H_i point defect near the interface of a-HfO2 on a-InGaZn4O7, host a-InGaZn4O7, depth from interface 2: 3.9 Å, bonded neighbors: 1 O at q = +1, 2 Zn at q = -1 | TASK (remark: one site in one model; shallow levels aren't counted) | only stable charge state within the gap of amorphous InGaZn4O7 1 e
interstitial H near the interface of amorphous Al2O3 on amorphous InGaZn4O7, 1.1 Å into the amorphous Al2O3 from interface 1, bonded to 1 O at charge +1, bonded to 1 Ga + 1 Zn at charge -1 | r2SCAN (remark: one site in one model; shallow levels aren't counted) | only stable charge state within the gap of amorphous InGaZn4O7 1 e